At the PBE+D3(BJ) level, manganous iodide (P4/mmm) (remark: not the ground state) shows a maximum atom-resolved spin moment of 4.254 μB. Experiment gives MnI2 (trigonal, P-3m1) an ordered moment of 4.6 μB (for Mn, 1.3 K).

At the WC level, B3CrNi2 (Amm2) shows a N(E) within ~0.4 eV of EF of 0.530 states/eV per atom.

According to PBEsol, Ca5CdO6 (Cm) (+1.5% uniaxial strain along [100]) has a strain energy per atom of 1.339 meV per atom and a uniaxial stress (tension positive) of 1.837 GPa.

According to PBE, GeIr7Si (P3m1) has a N(E) within ~0.2 eV of EF of 1.023 states/eV per atom.